Simulation summary

r2SCAN gives the (100) surface of ZrIr2 (space group Fd-3m) a specific surface energy of 2.3 J/m².
r2SCAN predicts that a neutral vacant Ta site in Ta3N5 (space group #63) has a change in net magnetic moment per vacancy of 1 μB.
r2SCAN predicts that Sc2NiSi3 (space group Fmmm) has a ρ_calc of 3.97 g/cc, a ΔE vs. competing phases of 31 meV per atom, an energy of cohesion of 5.22 eV per atom and an electronic DOS g(EF) of 0.46 per eV per atom.
r2SCAN gives ErIrSi (space group #62) a ρ_calc of 12.30 g/cc, a ΔE vs. competing phases of -39 meV per atom and an electronic DOS g(EF) of 0.31 per eV per atom.
r²SCAN+rVV10 predicts that Cu2ZnSiTeS3 (space group #1) has a ρ_calc of 4.70 g/cc, a ΔE vs. competing phases of 46 meV per atom and an energy of cohesion of 3.83 eV per atom.
r²SCAN+rVV10 gives the (001) surface of Sc4In2O (space group I4/mmm) a specific surface energy of 0.9 J/m².
r2SCAN predicts that FeCo2 (space group #164) has a bulk modulus B0 of 201 GPa.
r²SCAN+rVV10 predicts that Rb3NbTe2Se2 (space group #62) has a bulk modulus B0 of 16 GPa.
r²SCAN+U gives Mo2O(PO4)2 (space group Pnma) a ρ_calc of 3.70 g/cc and a ΔE vs. competing phases of 62 meV per atom.
r2SCAN predicts that YRuSn2 (space group Cmcm) has a V/N of 22 Å³/atom.
r²SCAN+rVV10 gives NbZnAl2 (space group #123) a ρ_calc of 5.79 g/cc, an energy of cohesion of 4.32 eV per atom and an electronic DOS g(EF) of 0.365 per eV per atom.
r²SCAN+rVV10 predicts that Sc2Mg2Ni (space group I4/mmm) has a net magnetization of 0.0 μB per atom.
r²SCAN+rVV10, against HSE06's band edges predicts that interstitial H in Rb2US4 (space group I4/mmm) has a depth ΔE of the deepest defect level from the closer of Ec and Ev of 0.46 eV, a donor depth below Ec of 0.92 eV and a H⁺ interstitial formation energy at the valence band edge of -0.18 eV.
r2SCAN predicts that Sr8Zr7RuO24(11-1) (space group #2) has a specific surface energy of 1.4 J/m².
r²SCAN+rVV10 predicts that luzonite-type Ga3AlAs4 has a ρ_calc of 4.93 g/cc, a ΔE vs. competing phases of 3 meV per atom and an energy of cohesion of 3.61 eV per atom.
r²SCAN+rVV10 predicts that CrHfTe4 (space group #10) has a sliding energy barrier of 2.93 meV/Å² and a sliding barrier ΔE_slide (larger value if there are two inequivalent gaps) of 2.93 meV/Å².
r²SCAN+U gives YVO3 (space group #62) a bulk modulus B0 of 198 GPa.
r²SCAN+rVV10 predicts that KHg(OCN)3 (space group Pnma) has a net magnetization of 0.0 μB per atom.
HSE06 gives PbZrO4 (space group #88) a computed Eg (direct) of 2.97 eV and a computed band-gap energy (incl. SOC) of 3.00 eV.
r2SCAN predicts that Ac2ZnIn (space group #225) has a V/N of 33 Å³/atom.
r²SCAN+rVV10 gives Ca8Mn15CoSb16 (space group #8) a V/N of 26 Å³/atom.
r2SCAN predicts that LaPdIn4 (space group #63) has a ρ_calc of 8.08 g/cc, a ΔE vs. competing phases of -14 meV per atom, an energy of cohesion of 3.57 eV per atom and an electronic DOS g(EF) of 0.32 per eV per atom.
HSE06 with spin-orbit coupling where it matters, at 300 K gives Al4SiC4 (space group #62) a density of states effective mass for electrons mde with the HSE06 hybrid functional of 0.64 m₀.
r2SCAN gives the (201) surface of LiMg6ScO8 (space group P4/mmm) a specific surface energy of 1.4 J/m².
r²SCAN+U+rVV10 gives trirutile-type NiTa2O6 a shear modulus of elasticity of 95 GPa and a Young modulus of 248 GPa.
r2SCAN gives SrMg8Hg7Zn16S32(110) (space group #111) a specific surface energy of 0.5 J/m².
r²SCAN+rVV10 predicts that a neutral vacant Te site in KYTe2 (space group #166) has a change in net magnetic moment per vacancy of 0.00 μB.
r²SCAN+rVV10 gives In15VSe16S8 (space group #8) a bulk modulus B0 of 20 GPa.
r²SCAN+rVV10 predicts that La3SnSi (space group #65) has a V/N of 31 Å³/atom.
BEEF-vdW, on RPBE's structures predicts that VMo(010) (space group #65) has an O adsorption energy (BEEF-vdW) of -2.36 eV, a N adsorption energy (BEEF-vdW) of -2.09 eV and an E_ads(N) − E_ads(O) (BEEF-vdW) of 0.26 eV.
r2SCAN predicts that Sn8Ge15RuO48 (space group #1) has a heat of formation of -1.7 eV per atom.
scattering in proportion to the density of states in r²SCAN with spin-orbit coupling gives rocksaline MgMoN2 (temperature: 300, doping: 20) an n-type Seebeck coefficient S (n = 10²⁰ cm⁻³, T = 300 K, scattering rate ∝ DOS) of -209 μV/K and a Seebeck coefficient α at 300 K for 10²⁰ cm⁻³ hole doping with relaxation time τ ∝ 1/DOS of 48 μV/K.